Computed values

Crystal  Symmetry  measured  Method  Remark  Result
Ga2CO  P3m1  -  MACE-MPA-0 (machine-learned potential)  -  isotropic shear modulus μ (Hill approximation) 50.02 GPa; Young's modulus E in the Hill approximation 131.3 GPa; single-crystal elastic constant C11 190.3 GPa; single-crystal elastic constant C12 87.59 GPa; single-crystal elastic constant C13 69.37 GPa; single-crystal elastic constant C33 214.5 GPa
trigonal Ga₃PAsSb  #156  -  DFT (PBEsol)  doubtful  isotropic shear modulus μ (Hill approximation) 37.60 GPa; Young's modulus E in the Hill approximation 94.59 GPa; single-crystal elastic constant C11 118.4 GPa; single-crystal elastic constant C12 41.93 GPa; single-crystal elastic constant C13 32.39 GPa; single-crystal elastic constant C33 136.0 GPa
monoclinic PtPd₃Ge₂Si₂  #6  -  PET-OMat-S (machine-learned potential)  -  isotropic shear modulus μ (Hill approximation) 53.21 GPa; Young's modulus E in the Hill approximation 141.3 GPa; Hill-averaged Poisson ratio 0.328
rhombohedral Zr₃Si₃N₈  #146  -  SevenNet-l3i5+D3(BJ) (machine-learned potential)  -  isotropic shear modulus μ (Hill approximation) 74.54 GPa; Young's modulus E in the Hill approximation 193.0 GPa; single-crystal elastic constant C11 263.3 GPa; single-crystal elastic constant C12 104.3 GPa; single-crystal elastic constant C13 84.39 GPa; single-crystal elastic constant C33 339.5 GPa
Na3Li5Se4  P-43m  -  MACE-MPA-0 (machine-learned potential)  -  isotropic shear modulus μ (Hill approximation) 14.50 GPa; Young's modulus E in the Hill approximation 37.23 GPa; maximum phonon frequency at Γ (simulation cell) 324.8 cm⁻¹; Hill-averaged Poisson ratio 0.284; polycrystalline longitudinal elastic wave velocity v_l 4.242 km s⁻¹; v_t (polycrystal) 2.330 km s⁻¹
orthorhombic Ti₂V₄TaNbSi₈  #38  -  PET-MAD-S 1.6 (machine-learned potential)  doubtful: it relaxed to a cell whose proportions differ from the given one's by over 8%  isotropic shear modulus μ (Hill approximation) 81.06 GPa; Young's modulus E in the Hill approximation 207.5 GPa; maximum phonon frequency at Γ (simulation cell) 441.8 cm⁻¹; Hill-averaged Poisson ratio 0.280; polycrystalline longitudinal elastic wave velocity v_l 6.714 km s⁻¹; v_t (polycrystal) 3.711 km s⁻¹
GeSn3Si2N8  Pm  -  DFT (PBEsol)  -  isotropic shear modulus μ (Hill approximation) 51.58 GPa; Young's modulus E in the Hill approximation 138.7 GPa; maximum phonon frequency at Γ (simulation cell) 946.7 cm⁻¹; Hill-averaged Poisson ratio 0.344; Vickers hardness H_V from an empirical formula 7.789 GPa; polycrystalline longitudinal elastic wave velocity v_l 6.479 km s⁻¹
monoclinic InGa₃P₂As₂  #6  -  DFT (PBEsol)  -  isotropic shear modulus μ (Hill approximation) 41.08 GPa; Young's modulus E in the Hill approximation 103.5 GPa; mixing energy relative to In₂PAs and Ga₂PAs in the Pmn21 structure 12.36 meV/atom; Hill-averaged Poisson ratio 0.260; Vickers hardness H_V from an empirical formula 6.204 GPa; polycrystalline longitudinal elastic wave velocity v_l 5.074 km s⁻¹
orthorhombic TiNbSi₂  #71  -  PET-OMat-S (machine-learned potential)  -  isotropic shear modulus μ (Hill approximation) 68.96 GPa; Young's modulus E in the Hill approximation 179.7 GPa; Hill-averaged Poisson ratio 0.303; polycrystalline longitudinal elastic wave velocity v_l 6.772 km s⁻¹; v_t (polycrystal) 3.601 km s⁻¹; Debye temperature derived from elastic moduli 481.8 K
monoclinic GeSiO₄  #4  -  DFT (PBEsol)  -  isotropic shear modulus μ (Hill approximation) 29.30 GPa; Young's modulus E in the Hill approximation 54.41 GPa; Hill-averaged Poisson ratio -0.071; polycrystalline longitudinal elastic wave velocity v_l 4.214 km s⁻¹; v_t (polycrystal) 3.077 km s⁻¹; Debye temperature derived from elastic moduli 403.2 K
rhombohedral CaCdSn₂O₆  #146  -  SevenNet-0 (machine-learned potential)  -  isotropic shear modulus μ (Hill approximation) 46.57 GPa; Young's modulus E in the Hill approximation 124.5 GPa; maximum phonon frequency at Γ (simulation cell) 569.5 cm⁻¹; mixing energy relative to CaSnO₃ and CdSnO₃ in the R-3 structure -6.481 meV/atom; Hill-averaged Poisson ratio 0.337; polycrystalline longitudinal elastic wave velocity v_l 5.682 km s⁻¹
cubic In₃GaSb₄  #215  -  PET-OMAD-S (machine-learned potential)  -  isotropic shear modulus μ (Hill approximation) 21.32 GPa; Young's modulus E in the Hill approximation 54.75 GPa; maximum phonon frequency at Γ (simulation cell) 190.8 cm⁻¹; mixing energy relative to InSb and GaSb in the F-43m structure 9.75 meV/atom; Hill-averaged Poisson ratio 0.284; Vickers hardness H_V from an empirical formula 3.219 GPa
trigonal Ga₆PAs₅  #156  -  GFN1-xTB (tight binding)  -  isotropic shear modulus μ (Hill approximation) 29.96 GPa; Young's modulus E in the Hill approximation 76.81 GPa; single-crystal elastic constant C11 102.9 GPa; single-crystal elastic constant C12 42.40 GPa; single-crystal elastic constant C13 28.68 GPa; single-crystal elastic constant C33 123.5 GPa
CuAu-ordered InGaP₂  #115  -  PET-OMat-S (machine-learned potential)  -  isotropic shear modulus μ (Hill approximation) 37.47 GPa; Young's modulus E in the Hill approximation 94.77 GPa; mixing energy relative to InP and GaP in the F-43m structure 22.42 meV/atom; Hill-averaged Poisson ratio 0.265; polycrystalline longitudinal elastic wave velocity v_l 5.191 km s⁻¹; v_t (polycrystal) 2.937 km s⁻¹
orthorhombic GaBP₂  #26  -  DFT (PBEsol)  -  isotropic shear modulus μ (Hill approximation) 85.36 GPa; Young's modulus E in the Hill approximation 206.1 GPa
rhombohedral CdZn₄S₅  #160  -  PET-OMAD-S+D3(BJ) (machine-learned potential)  -  isotropic shear modulus μ (Hill approximation) 28.56 GPa; Young's modulus E in the Hill approximation 76.25 GPa; single-crystal elastic constant C11 115.2 GPa; single-crystal elastic constant C12 60.77 GPa; single-crystal elastic constant C13 49.47 GPa; single-crystal elastic constant C33 144.4 GPa
Ge3Si3N8  R-3m  -  SevenNet-0 (machine-learned potential)  -  isotropic shear modulus μ (Hill approximation) 153.4 GPa; Young's modulus E in the Hill approximation 386.2 GPa; single-crystal elastic constant C11 522.6 GPa; single-crystal elastic constant C12 159.9 GPa; single-crystal elastic constant C13 111.5 GPa; single-crystal elastic constant C33 587.8 GPa
rhombohedral ScAl₂InO₆  #146  -  DFT (PBEsol)  -  isotropic shear modulus μ (Hill approximation) 101.2 GPa; Young's modulus E in the Hill approximation 257.0 GPa; single-crystal elastic constant C11 377.2 GPa; single-crystal elastic constant C12 167.2 GPa; single-crystal elastic constant C13 96.45 GPa; single-crystal elastic constant C33 253.4 GPa
trigonal Ta₂WMo₃C₃N₃  #157  -  PET-OMat-S (machine-learned potential)  -  isotropic shear modulus μ (Hill approximation) 162.7 GPa; Young's modulus E in the Hill approximation 419.2 GPa; single-crystal elastic constant C11 552.6 GPa; single-crystal elastic constant C12 243.5 GPa; single-crystal elastic constant C13 201.8 GPa; single-crystal elastic constant C33 570.9 GPa
tetragonal Ca₂TeSe  #123  -  DFT (PBEsol)  -  isotropic shear modulus μ (Hill approximation) 28.99 GPa; Young's modulus E in the Hill approximation 71.64 GPa; mixing energy relative to CaTe and CaSe in the Fm-3m structure 45.20 meV/atom; Hill-averaged Poisson ratio 0.236; polycrystalline longitudinal elastic wave velocity v_l 4.475 km s⁻¹; v_t (polycrystal) 2.632 km s⁻¹
orthorhombic ScVSiGe  #26  -  PET-OMAD-S (machine-learned potential)  -  isotropic shear modulus μ (Hill approximation) 74.06 GPa; Young's modulus E in the Hill approximation 186.2 GPa
monoclinic Li₃Cu₂Cl₅  #12  -  MACE-MPA-0 (machine-learned potential)  -  isotropic shear modulus μ (Hill approximation) 9.04 GPa; Young's modulus E in the Hill approximation 23.17 GPa; maximum phonon frequency at Γ (simulation cell) 372.0 cm⁻¹; Hill-averaged Poisson ratio 0.281; polycrystalline longitudinal elastic wave velocity v_l 3.399 km s⁻¹; v_t (polycrystal) 1.875 km s⁻¹
monoclinic Mn₂FeCo₂Ni₇  #6  -  MACE-MPA-0 (machine-learned potential)  -  isotropic shear modulus μ (Hill approximation) 98.32 GPa; Young's modulus E in the Hill approximation 251.2 GPa; maximum phonon frequency at Γ (simulation cell) 263.3 cm⁻¹; mixing energy relative to Mn₃Co₂Ni₇ and Fe₃Co₂Ni₇ in the P2/m structure 2.793 meV/atom; Hill-averaged Poisson ratio 0.278; polycrystalline longitudinal elastic wave velocity v_l 6.138 km s⁻¹
cubic FeAg₃  #221  -  EAM (force field)  not the ground state  isotropic shear modulus μ (Hill approximation) 46.62 GPa; Young's modulus E in the Hill approximation 125.1 GPa; maximum phonon frequency at Γ (simulation cell) 204.7 cm⁻¹; ΔE_mix vs. Fm-3m Ag and Fm-3m Fe -14.67 meV/atom; Hill-averaged Poisson ratio 0.342; polycrystalline longitudinal elastic wave velocity v_l 4.438 km s⁻¹
trigonal TiHfNbC₃  #156  -  PET-MAD-S 1.6 (machine-learned potential)  -  isotropic shear modulus μ (Hill approximation) 184.0 GPa; Young's modulus E in the Hill approximation 444.9 GPa; single-crystal elastic constant C11 498.5 GPa; single-crystal elastic constant C12 127.8 GPa; single-crystal elastic constant C13 145.7 GPa; single-crystal elastic constant C33 458.8 GPa
triclinic Cd₁₀Hg₂SeSTe₁₀  #1  -  Stillinger-Weber (force field)  -  isotropic shear modulus μ (Hill approximation) 20.57 GPa; Young's modulus E in the Hill approximation 53.50 GPa; maximum phonon frequency at Γ (simulation cell) 329.3 cm⁻¹; mixing energy relative to Cd₅HgSeTe₅ and Cd₅HgSTe₅ in the Cm structure -0.197 meV/atom
rhombohedral Au₄Ag  #166  -  MACE-MPA-0 (machine-learned potential)  -  isotropic shear modulus μ (Hill approximation) 21.86 GPa; Young's modulus E in the Hill approximation 61.89 GPa; single-crystal elastic constant C11 158.2 GPa; single-crystal elastic constant C12 108.2 GPa; single-crystal elastic constant C13 100.5 GPa; single-crystal elastic constant C33 164.8 GPa
orthorhombic YSc₃In₂N₆  #25  -  PET-OMat-S (machine-learned potential)  -  isotropic shear modulus μ (Hill approximation) 104.6 GPa; Young's modulus E in the Hill approximation 261.1 GPa
cubic aluminum hydride (AlH₃)  #227  -  revPBE+D3(BJ)  -  isotropic shear modulus μ (Hill approximation) 33.24 GPa; Young's modulus E in the Hill approximation 75.12 GPa; single-crystal elastic constant C11 71.34 GPa; single-crystal elastic constant C12 15.09 GPa; single-crystal elastic constant C44 37.16 GPa
orthorhombic Cu₂WS₂Se₂  #35  -  PET-MAD-S 1.6+D3(BJ) (machine-learned potential)  -  isotropic shear modulus μ (Hill approximation) 15.87 GPa; Young's modulus E in the Hill approximation 39.74 GPa; Hill-averaged Poisson ratio 0.252
CdHgSTe  Pmm2  -  PW91  doubtful  isotropic shear modulus μ (Hill approximation) 11.77 GPa; Young's modulus E in the Hill approximation 32.24 GPa; Hill-averaged Poisson ratio 0.370
gallium arsenide (GaAs)  -  shear modulus 48.7 GPa, Young's modulus 119 GPa (single crystal), C11 118.77 GPa (zincblende, single crystal, 298 K, adiabatic), C12 53.2 GPa (zincblende, single crystal, pure), C44 59.4 GPa (zincblende, single crystal, pure), Poisson's ratio 0.24  PET-OMat-S (machine-learned potential)  -  isotropic shear modulus μ (Hill approximation) 38.19 GPa; Young's modulus E in the Hill approximation 94.24 GPa; single-crystal elastic constant C11 95.04 GPa; single-crystal elastic constant C12 41.01 GPa; single-crystal elastic constant C44 48.15 GPa; Hill-averaged Poisson ratio 0.234